Formula & Symmetry & Method & Remark & Result \\
\hline
Tl$_{2}$Ge$_{2}$O$_{7}$ & P2$_{1}$/c & r2SCAN, without spin-orbit coupling, over all directions & - & average electron effective mass 0.21 m0 \\
AlN/Ga$_{0.25}$Al$_{0.75}$N heterojunction, pseudomorphic on GaN(0001) & - & HSE06 with spin–orbit coupling & - & conduction band offset E$_{c}$(second layer) − E$_{c}$(first layer) -0.446 eV; computed bandgap of the first layer 5.08 eV; computed bandgap of the second layer 4.54 eV \\
Pm-3m ThRh3(110) on Fm-3m BaO(100), fit 2 & - & r2SCAN+rVV10 & this method failed a lab check: work of separation & work of separation (WoS) 1.75 J m⁻² \\
W(110) (Im$\bar{3}$m)/ZrO$_{2}$(100) (P4$_{2}$/nmc) interface & - & r2SCAN+rVV10 & - & minimum distance across the interface d$_{min}$ 2.18 Å; interface dipole (ID) 2.28 eV \\